Calculated properties

Within PBE0-D3(BJ)//ωB97X-D3(BJ), the gas-phase dissociation ZrCp(NMe2)3 → Zr(NMe2)3 + Cp (remark: not checked against measurements) is found to have a bond dissociation energy at 0 K of 4.01 eV. Within optB88-vdW//r2SCAN+rVV10, the reaction O-H* + Hf(NO3)4 → O-Hf(NO3)3* + HNO3 on TiN(111), with a full layer of O in the places of the next N, and H on one O in three (0.93 nm² cell) (remark: r2SCAN+rVV10 missed its lab check on barriers; a lower path may exist) is found to have an apparent activation energy relative to the separated reactants of -0.68 eV. Within PBEsol ΔSCF on HSE06 geometries, an O atom (bonded to 1 Si at 1.64 Å and 2 In at 2.07 to 2.15 Å; at the interface) in a stack of bilayer of a-SiO2 on top of a-InGaZnO4 (remark: atoms' shifts narrowly missed their lab check; one small model of the interface) is found to have an O 1s BE shift (reference: mean peak position inside the amorphous InGaZnO4 film) of 0.92 eV, an initial-state contribution to the O 1s core-level shift relative to the mean line inside the amorphous InGaZnO4 of 0.13 eV and an O 1s final-state shift vs. the mean BE inside the a-InGaZnO4 layer of 0.79 eV. the gas-phase reaction Si(CH3)3(N(CH3)2) + cyclo[OSiH2OSiH2OSiH2] → Si(CH3)3(OSiH2OSiH2OSiH2N(CH3)2) (second reactant: a molecular model of a siloxane ring of three Si; surface modeled: silica) was studied in ωB97M-V//ωB97X-D3(BJ), where its Eckart tunneling correction factor for the highest transition state at 100 °C equals 1, its Eckart tunneling correction factor for the highest transition state at 200 °C equals 1, its Eckart tunneling correction factor for the highest transition state at 300 °C equals 1 and its Eckart tunneling correction factor for the highest transition state at 400 °C equals 1. Within r2SCAN on r2SCAN+rVV10 geometries, a free-standing (010) slab of polar orthorhombic (Pca21) ZrO2 with 6 cation layers (pristine surfaces, 1×2 in-plane supercell, bulk polarization along c) (remark: not checked against measurements) is found to have an E_surf (mean of both faces) of 1.82 J/m2, a ΔE vs. bulk monoclinic (P21/c) of 559.0 meV per cation, a parent-crystal ΔE vs. bulk monoclinic (P21/c) of 50.0 meV per cation and an unsigned vacuum potential jump ΔV_vac between opposite faces of 0.72 eV. the transformation of surface-bound Mo(NH)F2 into surface-bound Mo(HF)NF on the Mo/N-terminated (001) facet of β-phase Mo2N was studied in harmonic transition-state theory on r2SCAN+rVV10//rev-vdW-DF2 (remark: the same calculation in rev-vdW-DF2 missed its lab check on barriers; no saddle, and the path may rise further), where its base-10 logarithm of the forward reaction rate constant in s⁻¹ at 200 °C equals -5.6, its base-10 logarithm of the forward reaction rate constant in s⁻¹ at 300 °C equals -2.1 and its base-10 logarithm of the forward reaction rate constant in s⁻¹ at 400 °C equals 0.3. free-standing 2H-MoTe2 monolayer with Au at the Te site was studied in HSE06 (remark: a lower bound, as the guest's own compounds aren't counted; not checked against measurements), where its formation energy at q = 0 under molybdenum-rich conditions with face-centered cubic gold as the Au source equals 1.91 eV and its formation energy at q = 0 under tellurium-rich conditions with face-centered cubic gold as the Au source equals 2.41 eV. Within rev-vdW-DF2 on r2SCAN+rVV10 geometries, the reaction P=O + H2O → P(OH)-OH of one molecule with one P=O bond in phosphosilicate glass (PSG) with P:Si = 1:8 (Si32P4O74 model) (minimum from a search over such bonds) (remark: barely checked against measurements; the glass is a bond-switching model; probably about 0.2 eV too low, to judge by coupled cluster on molecules) is found to have a transition state energy ETS (referenced to the free gas and pristine glass) of 0.74 eV. the reaction Rh(Cp)* → Rh* + (Cp)* on Rh(111) was studied in harmonic transition-state theory on r2SCAN+rVV10//rev-vdW-DF2 (remark: the same calculation in rev-vdW-DF2 missed its lab check on barriers; DFT didn't follow the whole path; the slab's lower magnetic state isn't used), where its base-10 logarithm of the forward reaction rate constant in s⁻¹ at 200 °C equals 5.2, its base-10 logarithm of the forward reaction rate constant in s⁻¹ at 300 °C equals 6.3, its base-10 logarithm of the forward reaction rate constant in s⁻¹ at 400 °C equals 7.1 and its lg(k_rev/s⁻¹) at 300 °C, site-normalised, unit coverages equals 7.2. Within harmonic transition-state theory on optB88-vdW//rev-vdW-DF2, the reaction CH3C(CH2)C(CH3)CH2O* → dmbd* + O* on Ru(10-15) (dmbd: 2,3-dimethylbutadiene) (remark: the same calculation in rev-vdW-DF2 missed its lab check on barriers) is found to have a base-10 logarithm of the forward reaction rate constant in s⁻¹ at 200 °C of 5.3, a base-10 logarithm of the forward reaction rate constant in s⁻¹ at 300 °C of 6.7, a base-10 logarithm of the forward reaction rate constant in s⁻¹ at 400 °C of 7.7 and a lg(k_rev/s⁻¹) at 300 °C, site-normalised, unit coverages of -4.7. Within PBEsol on r2SCAN+rVV10 geometries, perovskite SrTiO3 with 1 Sc for Ti and 1 interstitial H in 8 formula units (lowest arrangement found, stress-free, space group P1, pseudocubic axes a ≤ b ≤ c) (remark: not checked against measurements) is found to have a mean Born effective charge Z*aa of H of 0.68 e, a mean Born effective charge Z*bb of H of 0.94 e and a mean cc component of the Born effective charge tensor of H of 0.30 e. the reaction cyclo[CH(SiCl2)CHCHCHCH]* → (Cp)* + SiCl2* on Si-terminated IrSi(011) (axes b < a < c) was studied in rev-vdW-DF2 (remark: not checked against measurements), where its energy change of the surface reaction, each species adsorbed on its own equals 0.39 eV. Within r²SCAN, Li at the W position in tetragonal tungsten silicide (I4/mmm, no. 139) is found to have a Li Bader charge of 0.84 e, a Li magnetic moment of 0.0 Bohr magnetons, an Ω_rel of 1.2 Å^3, a closest Li-Si contact of 2.61 angstrom and a closest Li-W contact of 3.19 angstrom. Within ωB97M-V//ωB97X-D3(BJ), the gas-phase dissociative electron attachment e⁻ + AlCpMe2 → AlCpMe + CH3⁻ (remark: not checked against measurements) is found to have a thermochemical reaction threshold ΔE(0 K) of 3.34 eV. 2H-phase WSe2 (P63/mmc) with 2% Ta-for-W substitution (dopant concentration 3.2×10²⁰ cm⁻³) (layered crystal in bulk form, neutral dopant superlattice, r2SCAN+rVV10 cell parameters of the undoped host, SOC excluded) was studied in r2SCAN on r2SCAN+rVV10 geometries (remark: not checked against measurements), where its ratio of free-hole concentration to dopant concentration equals 1. Within r²SCAN, fcc Al(111) with a thin melt-quenched SiOCH overlayer (layer atom density 52 per nm², sample mean (N = 2), simulation cell area 111 Å²) (remark: not checked against measurements; a learned potential made the layer) is found to have a share of surface-reflected electrons that conserve k∥ of 0.27 and an interband reflection probability of electrons of 0.10. Within r2SCAN+rVV10, Tb-doped, O-deficient tetragonal HfO2 (P42/nmc) with Tb on 12.5% of cation sites and compensating vacancies on 3.12% of O sites (0 GPa, Hf28Tb4O62 quasirandom supercell, single configuration) (remark: not checked against measurements; the tetragonal cell is distorted, and is tetragonal only on average; the cell is held, and may deform if free) is found to have a mean high-frequency relative permittivity of 4.66. Within r2SCAN+rVV10, Pca2₁ ZrO2 with 6.25% Si on the cation sites (fully relaxed, one Zr30Si2O64 special quasirandom structure (SQS), single-domain, x_1 along the long axis and x_3 along P, with P referenced to fluorite) (remark: not checked against measurements; uncertain, as one strain is very soft) is found to have a piezoelectric strain coefficient d33 of -2.8 pm/V, a piezoelectric strain coefficient d31 of -4.0 pm/V, a piezoelectric strain coefficient d32 of -2.3 pm/V, a piezoelectric strain coefficient d15 of -8.7 pm/V and a piezoelectric strain coefficient d24 of 11.1 pm/V. The H interstitial complexed with Hf at the Al position in α-aluminium oxide (R-3c, no. 167) (charge -2, C1 symmetry, local vibrational mode: the 2nd highest of 3) was studied in r²SCAN, where its harmonic vibrational frequency equals 1759 cm^-1 and its harmonic wavenumber with deuterium substituted for the hydrogen atom of the defect equals 1261 cm^-1. The F interstitial complexed with Cl at the C position in 4H-carborundum (P6_3mc, no. 186) (4H structure, charge state 0, at the carbon site coordinated by 4 silicon atoms at 1.88 to 1.90 Å) was studied in r²SCAN, where its Bader charge on a single Si atom at 1.8 Å from the defect centre equals 2.76 e, its Bader charge on a single Si atom at 2.2 Å from the defect centre equals 2.67 e, its Bader charge on a single Si atom at 2.6 Å from the defect centre equals 1.98 e, its C Bader charge averaged over 2 atoms located 2.7 Å from the center of the defect equals -2.71 e, its C Bader charge averaged over 2 atoms located 2.8 Å from the center of the defect equals -2.71 e and its Si Bader charge averaged over 2 atoms located 2.9 Å from the center of the defect equals 2.75 e. wurtzite AlN alloyed with Sc at 29.2% of the cation sites (stress-free, one Al34Sc14N48 SQS, homogeneous ferroelectric reversal along the path through the layered-hexagonal nonpolar reference) was studied in r2SCAN+rVV10, where its half of the polarisation reversal 2P_s along the c-axis equals 114.4 μC/cm2, its mean anion displacement between the two polarization states, relative to the cations equals 1.079 angstrom and its average dynamical charge per anion along the switching path equals -3.01 e. The H interstitial complexed with As at the Si position in alpha-quartz silicon(IV) oxide (total magnetic moment 0 μB for q = 0 and 1 μB for q = -1) was studied in DD-r2SCAN (remark: it has rearranged away from the named sites; one charge is never the lowest (negative U); such values missed their lab check), where its vertical photoionization energy for electron emission from charge state -1 equals 4.68 eV and its vertical emission energy for radiative hole capture at charge state -1 equals 5.90 eV. Within LAK on r2SCAN geometries, heavily silicon-doped In2O3 (Ia-3) with 6.25% indium-site substitution (1.9×10²¹ cm⁻³) (ordered array of neutral impurities, 6 nearest-neighbor O, pure host's r2SCAN lattice, local symmetry -3, spin-orbit coupling neglected) (remark: not checked against measurements; another form is close in energy, and other methods may prefer it) is found to have a band velocity at EF normalised to the undoped value after correction for band folding by the dopant array of 0.97, an unfolded spectral weight at the Fermi level of 93 %, a proportion of the band's wavefunction weight on Si sites at E = EF of 1.2 % and a replaced-atom character of the undoped band at the Fermi surface of 3.5 %. CH3CH2I* → C2H5* + I* on Ir(111) was studied in optB88-vdW//rev-vdW-DF2 (remark: the same calculation in rev-vdW-DF2 missed its lab check; further bonds break past the saddle), where its barrier height from the adsorbed reactant to the transition state equals 0.23 eV and its apparent activation barrier, referenced to the gas-phase reactant equals -0.90 eV.